Calculated properties

r²SCAN run on rhombohedral barium titanium oxide, Pd_Ba finished: nearest-neighbour Pd–O distance, charge state -1 = 2.17 Å, Pd displacement from the ideal lattice site, charge state -1 = 0.65 Å, nearest-neighbour Pd–O distance, charge state -2 = 2.60 Å, Pd displacement from the ideal lattice site, charge state -2 = 0.45 Å
HSE run on zircon-type ZrSiO4, Pd_Zr (remark: this charge state isn't settled) finished: nearest-neighbour Pd–O distance, charge state -2 = 2.17 Å, Pd displacement from the ideal lattice site, charge state -2 = 0.32 Å, nearest-neighbour Pd–O distance, charge state -3 = 2.25 Å, Pd displacement from the ideal lattice site, charge state -3 = 0.01 Å